First-principles data

A Mn-for-Al substitution in α-aluminium oxide (charge +1, spin 3/2, about C3 symmetry, nucleus: O with 1 Mn at 1.87 Å and 3 Al at 1.88 to 2.02 Å, 1.87 Å from the atom with the most spin, mean of 3 alike) was studied in PBEsol on HSE06 geometries, where its isotropic hyperfine interaction with the oxygen-17 nucleus equals 0.06 MHz, its anisotropic ¹⁷O hyperfine coupling constant b (A∥ = a + 2b) equals 3.39 MHz, its ¹⁷O nuclear quadrupole coupling e²Qq/h equals -3.50 MHz and its net unpaired spin inside the atomic Voronoi polyhedron equals 0.063 electrons.
Within HSE06, an Al–Ta defect pair (Al_Hf–Ta_Hf) in monoclinic hafnium dioxide (P21/c, No. 14) (charge +1, spin 1/2, about C1 symmetry, nucleus: O with 1 Al at 1.84 Å and 2 Hf at 2.04 to 2.14 Å, 2.64 Å from the atom with the most spin) (remark: a lower, rearranged state exists) is found to have an isotropic hyperfine interaction with the oxygen-17 nucleus of -8.52 MHz, an anisotropic ¹⁷O hyperfine coupling constant b (A∥ = a + 2b) of -7.44 MHz, a ¹⁷O nuclear quadrupole coupling e²Qq/h of -1.22 MHz, an asymmetry parameter η of 0.42, a net unpaired spin inside the atomic Voronoi polyhedron of 0.041 electrons and a net s-electron spin within the atom's projector augmented-wave sphere of 0.001 electrons.